Calculated properties

Crystal & Theory & Spin moment of Ir [μB] \\
\hline
post-perovskite IrCaO3 & DFT (LDA) & 0.00 \\